crystal & system & functional & remark & result \\
\hline
otherwise H-covered Si(001)-2×1 with unrebonded SB steps & reaction Ge2H6(g) → Ge2H5* + H* (dissociative adsorption) at two neighbouring atoms of a step's edge (bare Si and bare Si), 4.73 nm² cell & transition-state theory on r2SCAN+rVV10 & this method missed its lab check on barriers; a barrierless path may exist; a spin crossing wasn't calculated & log10 of the rate of crossing the barrier in s⁻¹ (from the gas at 1 Torr, per free site, 400 °C) 3.0; log10 of the rate of crossing the barrier in s⁻¹ (from the gas at 1 Torr, per free site, 600 °C) 2.8; log10 of the rate of crossing the barrier in s⁻¹ (from the gas at 1 Torr, per free site, 800 °C) 2.6; log10 of the rate of crossing the barrier in s⁻¹ (from the gas at 1 Torr, per free site, 1000 °C) 2.6; log10 of the rate constant of crossing the barrier in s⁻¹ (from the adsorbed state, 400 °C) 12.1; log10 of the rate constant of crossing the barrier in s⁻¹ (from the adsorbed state, 600 °C) 12.2 \\
α-cristobalite SiO$_{2}$(101) with 4.9 single Si-OH groups per nm² & reaction O-Hf(C5H5)(NMe2)2* + HCOOH → O-Hf(C5H5)(NMe2)(O2CH)* + HNMe2 (co-reactant's ligand exchange; following O-H* + HfCp(NMe2)3 → O-Hf(C5H5)(NMe2)2* + HNMe2; the grafted Hf is bonded to one O of the surface), surface supercell of 1.63 nm² & transition-state theory on rev-vdW-DF2//r2SCAN+rVV10 & r2SCAN+rVV10 missed its lab check on barriers & log10 of the rate of crossing the barrier in s⁻¹ (from the gas at 1 Torr, per free site, 100 °C) 4.5; log10 of the rate of crossing the barrier in s⁻¹ (from the gas at 1 Torr, per free site, 200 °C) 3.7; log10 of the rate of crossing the barrier in s⁻¹ (from the gas at 1 Torr, per free site, 300 °C) 3.3; log10 of the rate of crossing the barrier in s⁻¹ (from the gas at 1 Torr, per free site, 400 °C) 3.0; log10 of the rate constant of crossing the barrier in s⁻¹ (from the adsorbed state, 100 °C) 11.3; log10 of the rate constant of crossing the barrier in s⁻¹ (from the adsorbed state, 200 °C) 11.4 \\